{"formula": "initially bare a-InGaZnO4 after replacement of 6.0 O/nm² with F (2 F per O replaced)", "case": "removal of one surface atom as InF3(g), in-plane supercell area: 1.16 nm2", "xc": "r2SCAN+rVV10", "remark": "not checked against measurements; an upper bound; one patch of a glass that a learned potential made", "E_rem, lowest value among the sites found, any ligands sourced from the surface [eV]": 5.58}